Calculated properties

According to rev-vdW-DF2, the band of the bend of CH bonded to three Si (2 modes per cell) at the reacting site before the step Cl* + H* → HCl(g) (at the two atoms of one dimer (Si-Cl and C-H)) on otherwise clean Si(001)-2×1 (2.4 nm² cell) has an intensity-weighted ⟨ν̃_harm⟩ of 936 cm⁻¹. According to rev-vdW-DF2, the band of the rock of CH3 bonded to Si (the highest in wavenumber of 3 such; 3 modes per cell) at the reacting site before the step O-SiMe3* + ZnEt2 → O-ZnEt* + SiMe3Et (earlier: SiMe3(NMe2) binds at O-H and loses NMe2 as HNMe2) on OH-terminated α-cristobalite SiO2(101) with 4.9 single Si-OH groups per nm² (1.6 nm² surface cell) (remark: such values missed their lab check in r2SCAN+rVV10) has an intensity-weighted ⟨ν̃_harm⟩ of 839 cm⁻¹. At the rev-vdW-DF2 level, the band of the O-H stretch of hydrogen-bonded OH bonded to Hf and Si (one mode per cell) at the reacting site after the step O-H* + HfCl4 → O-HfCl3* + HCl on OH-functionalized 4H-SiC(0001) with one group per top-layer Si atom (1.0 nm² surface cell) (remark: an idealized termination; the product may have lower forms) shows a harmonic frequency of 3363 cm⁻¹. At the r2SCAN+rVV10 level, the band of the bend of OH bonded to two Zr (mixed with the symmetric Zr-O stretch of OH bonded to two Zr; antisymmetric Zr-O stretch of OH bonded to two Zr; the 4th highest in wavenumber of 4 such; one mode per cell) at the reacting site before the step O-H* + SiMe3(NMe2) → O-SiMe3* + HNMe2 on ZrO2(001) (monoclinic, hydroxylated, 7.5 bridging OH/nm²) (1.1 nm² surface cell) (remark: such values missed their lab check in r2SCAN+rVV10; less sure, as it couples to atoms that were held) shows a harmonic frequency of 501 cm⁻¹. At the RPBE at r2SCAN's lattice level, the complex formed by silicon at the gallium position and zinc at the gallium position in GaN (charge 0, C1 symmetry, local vibrational mode: the 2nd highest of 8, mainly a stretch of N-Si) (remark: may lie within the host's longitudinal optical band) shows a harmonic vibrational frequency of 767 cm⁻¹. At the GGA-PBEsol level, the band of the symmetric Ru-Si stretch of SiH bonded to three Ru (one mode per cell) at the reacting site before the step SiH3* → SiH2* + H* (earlier: SiH4 dissociates at its bond to H) on pristine Ru(0001) (1.0 nm² surface cell) (remark: such values missed their lab check in r2SCAN+rVV10; other bonds also changed, which the equation doesn't show) shows a harmonic frequency of 407 cm⁻¹. According to r2SCAN+rVV10, the band of the antisymmetric Hf-O stretch of O bonded to three Hf and Ti (mixed with the Hf-O stretch of O bonded to Hf and Ti; Ti-O stretch of O bonded to three Hf and Ti; one mode per cell) at the reacting site after the step O-H* + TiCl4 → O-TiCl3* + HCl on hydroxylated m-HfO2(-111) with 2.3 terminal and 2.3 bridging OH groups per nm² (1.3 nm² surface cell) (remark: such values missed their lab check in r2SCAN+rVV10; the product may have lower forms; less sure, as it couples to atoms that were held) has a harmonic frequency of 532 cm⁻¹ and a harmonic frequency with H replaced by D of 535 cm⁻¹. According to RPBE, the complex formed by fluorine at the sulfur position and oxygen at the sulfur position in molybdenite (MoS2) (P63/mmc, #194) (2H polytype, at the measured lattice, charge 0, Cs symmetry, local vibrational mode: the 3rd highest of 4) has a harmonic vibrational frequency of 488 cm⁻¹. According to r2SCAN+rVV10, the band of the Si-N stretch of NH2 bonded to Si (one mode per cell) at the reacting site after the step N-Hf(NH2)(NMe2)2* + NH3 → N-Hf(NH2)2(NMe2)* + HNMe2 (earlier: Hf(NMe2)4 binds at N-H and loses NMe2 as HNMe2, then NH3 replaces the grafted group's NMe2 with NH2, releasing HNMe2) on β-Si3N4(0001) with 6.0 NH2/nm² and 6.0 NH/nm² (1.5 nm² surface cell) (remark: such values missed their lab check in r2SCAN+rVV10; the product may have lower forms) has a harmonic frequency of 869 cm⁻¹ and a harmonic frequency with H replaced by D of 832 cm⁻¹. According to GGA-PBEsol, the band of the Si-O stretch of OH bonded to Si (mixed with the bend of OH bonded to Si; motion of the slab's own bonds; one mode per cell) at the reacting site after the step O-H* + Hf(NMe2)4 → O-Hf(NMe2)3* + HNMe2 on Si0.5Ge0.5(100) decorated with OH on each dimer's Si atom and H on its Ge atom, zigzag along the row (1.2 nm² surface cell) (remark: one random arrangement of the alloy; the product may have lower forms) has a harmonic frequency of 778 cm⁻¹. According to PBEsol at r2SCAN's lattice, the complex formed by aluminum at the yttrium position and an oxygen self-interstitial in bixbyite Y2O3 (charge +2, C1 symmetry, local vibrational mode: the 3rd highest of 3) (remark: its lab check passed, but had no case like this; may lie within the host's longitudinal optical band) has a harmonic vibrational frequency of 601 cm⁻¹. According to rev-vdW-DF2, the band of the umbrella of CH3 bonded to Si (3 modes per cell) at the reacting site before the step O-SiMe3* + ZnEt2 → O-ZnEt* + SiMe3Et (earlier: SiMe3(NMe2) binds at O-H and loses NMe2 as HNMe2) on hydroxylated alpha-Al2O3 (0001) carrying 15.3 × 10¹⁴ bridging OH/cm² (1.4 nm² surface cell) (remark: such values missed their lab check in r2SCAN+rVV10) has an intensity-weighted ⟨ν̃_harm⟩ of 1217 cm⁻¹. At the r²SCAN level, the complex formed by aluminum at the scandium position and nitrogen at the oxygen position in cubic Sc2O3 (Ia-3, #206) (charge +4, C1 symmetry, local vibrational mode: the highest of 6 found about its light atoms) (remark: its lab check passed, but had no case like this) shows a harmonic vibrational frequency of 1258 cm⁻¹ and a harmonic vibrational frequency with the defect's ¹⁴N replaced by ¹⁵N of 1232 cm⁻¹. At the r2SCAN+rVV10 level, the band of the N-C stretch of C bonded to two C and N (mixed with the C-C stretch of CH bonded to two C; one mode per cell) at the reacting site after the step aniline → NHPh* + H* (aniline dissociates at a bond to H) on bare Cu(111) (0.9 nm² cell) (remark: such values missed their lab check in r2SCAN+rVV10; the product may have lower forms) shows a harmonic frequency of 1238 cm⁻¹ and a harmonic frequency with H replaced by D of 1181 cm⁻¹. According to PBEsol at r2SCAN's lattice, the complex formed by nitrogen at the oxygen position and sulfur at the oxygen position in ZnO (charge +2, C1 symmetry, local vibrational mode: the 2nd highest of 4, shared by the defect's S and N, in a phonon gap) (remark: its lab check passed, but had no case like this) has a harmonic vibrational frequency of 371 cm⁻¹. At the HSE06 at r2SCAN's lattice level, the complex formed by beryllium at the indium position and magnesium at the indium position in InP (charge 0, Cs symmetry, local vibrational mode: the 2nd highest of 11 found about its light atoms) (remark: the defect has a further local mode, which wasn't calculated; further local modes may be missing) shows a harmonic vibrational frequency (64-site supercell, single k-point) of 540 cm⁻¹. At the r²SCAN level, the complex formed by a substitutional phosphorus dopant and an oxygen interstitial in Ge (at the measured lattice, charge +1, Cs symmetry, local vibrational mode: the highest of 4, shared by the defect's O and P) shows a harmonic vibrational frequency of 986 cm⁻¹, a harmonic vibrational frequency (64-site supercell, single k-point) of 983 cm⁻¹ and a harmonic frequency ω with the defect oxygen atom labeled as ¹⁸O instead of ¹⁶O of 944 cm⁻¹. At the RPBE at r2SCAN's lattice level, the complex formed by aluminum at the indium position and tungsten at the indium position in c-In2O3 (charge +3, C1 symmetry, local vibrational mode: the only one found about its light atoms, mainly a stretch of O-Al) (remark: its lab check passed, but had no case like this) shows a harmonic vibrational frequency of 664 cm⁻¹. According to r2SCAN+rVV10, a gain peak (mostly the C-H stretch of CH3 bonded to N; the lower in wavenumber of 2 such) in the infrared difference spectrum (after less before, reacting groups only, field normal to the surface, 20 cm-1 line width) of the step SiMe3(NMe2) → SiMe3* + NMe2* on Mo(110) with O occupying threefold hollows at half-monolayer coverage, (2×1) (1.1 nm² surface cell) (remark: such values missed their lab check in r2SCAN+rVV10; the product may have lower forms) has a harmonic frequency of 2809 cm⁻¹. At the r2SCAN+rVV10 level, the band of the antisymmetric Zn-O stretch of O bonded to two Zn and Zr (one mode per cell) at the reacting site before the step O-ZrCl3* + H2O → O-ZrCl2(OH)* + HCl (earlier: ZrCl4 binds at O-H and loses Cl as HCl) on amorphous InGaZnO4 surface with 6.9 OH groups per nm² (1.2 nm² surface cell) (remark: such values missed their lab check in r2SCAN+rVV10; one small patch, and a learned potential made the glass; other bonds also changed, which the equation doesn't show; less sure, as it couples to atoms that were held) shows a harmonic frequency of 446 cm⁻¹ and a harmonic frequency with H replaced by D of 445 cm⁻¹. At the rev-vdW-DF2 level, the band of the scissor of PH2 bonded to Si (one mode per cell) at the reacting site after the step PH3(g) → PH2* + H* (at the two atoms of one dimer (bare Si and bare Si)) on bare Si0.75Ge0.25(001)-2×1 (2.4 nm² surface cell) (remark: the product may have lower forms) shows a harmonic frequency of 1045 cm⁻¹. At the r2SCAN+rVV10 level, the band of the C-C stretch of CH bonded to two C and Ir (mixed with the bend of CH bonded to two C and Ir; skeletal bend at Ir bonded to two C and 9 Ir; the lower in wavenumber of 2 such; one mode per cell) at the reacting site before the step C5H5* + H* → CpH (earlier: CpH dissociates at a bond to H) on bare Ir(111) (1.0 nm² cell) (remark: such values missed their lab check in r2SCAN+rVV10) shows a harmonic frequency of 984 cm⁻¹ and a harmonic frequency with H replaced by D of 947 cm⁻¹. At the PBEsol at r2SCAN's lattice level, boron at the silicon position in sinoite (Si2N2O) (charge +1, C1 symmetry, local vibrational mode: the 2nd highest of 3, mostly of atoms other than the defect's B, in a phonon gap) (remark: its lab check passed, but had no case like this) shows a harmonic vibrational frequency of 847 cm⁻¹. According to r²SCAN, the complex formed by a hydrogen interstitial and a hydrogen interstitial in ZnTe (charge 0, nearly D2d symmetry, local vibrational mode: the highest of 4, mainly a stretch of H-H) has a harmonic vibrational frequency of 4229 cm⁻¹, a harmonic vibrational frequency (64-site supercell, single k-point) of 4245 cm⁻¹ and an ω_harm (H → D at both defect H sites) of 2992 cm⁻¹. According to RPBE at r2SCAN's lattice, the complex formed by silicon at the lanthanum position and an oxygen self-interstitial in A-type La2O3 (charge -1, at a 4-fold site of O, C1 but nearly Cs symmetry, local vibrational mode: the 3rd highest of 5) (remark: its lab check passed, but had no case like this; the structure may be metastable in r2SCAN) has a harmonic vibrational frequency of 768 cm⁻¹. According to HSE06 at r2SCAN's lattice, the complex formed by beryllium at the gallium position and selenium at the arsenic position in GaAs (charge 0, C3v symmetry, local vibrational mode: the highest of 2, 2-fold degenerate) has a harmonic vibrational frequency (64-site supercell, single k-point) of 498 cm⁻¹.